{"compound": "Li3AgS2", "space_group": "Ibam", "method": "DFT (r2SCAN)", "heat of formation [eV atom⁻¹]": -1.16}
{"compound": "CuIn2Se3I", "space_group": "Cm", "method": "r2SCAN+rVV10", "heat of formation [eV atom⁻¹]": -0.57}
{"compound": "Fe2Zn5", "space_group": "P4/mbm", "method": "DFT (r2SCAN)", "heat of formation [eV atom⁻¹]": 0.02}
{"compound": "Sc4GaSiN2", "space_group": "P-6m2", "method": "DFT (r2SCAN)", "heat of formation [eV atom⁻¹]": -1.35}
{"compound": "TiRh2Ir", "space_group": "P4/mmm", "method": "DFT (r2SCAN)", "heat of formation [eV atom⁻¹]": -0.71}
{"compound": "KMnCrSe3", "space_group": "P21/m", "method": "DFT (r2SCAN)", "heat of formation [eV atom⁻¹]": -1.07}
{"compound": "La4Y5Sc2", "space_group": "C2/m", "method": "DFT (r2SCAN)", "heat of formation [eV atom⁻¹]": 0.09}
{"compound": "YTaON2", "space_group": "P1", "method": "DFT (r2SCAN)", "heat of formation [eV atom⁻¹]": -2.25}